vdW-DF-cx predicts that Ag3PS4 in P-43m (remark: without LO-TO splitting) has a maximum zone-center phonon frequency (no LO-TO splitting) of 460 cm⁻¹.

HSE03 gives WRe4Al in F-43m (remark: without LO-TO splitting) a maximum zone-center phonon frequency (no LO-TO splitting) of 298 cm⁻¹.

EAM (force field) gives CuNiPt2 in P-1 (remark: without LO-TO splitting) a maximum zone-center phonon frequency (no LO-TO splitting) of 249 cm⁻¹.

SevenNet-l3i5 (machine-learned potential) predicts that In6AlAs6Sb in R3m (remark: without LO-TO splitting) has a maximum zone-center phonon frequency (no LO-TO splitting) of 279 cm⁻¹.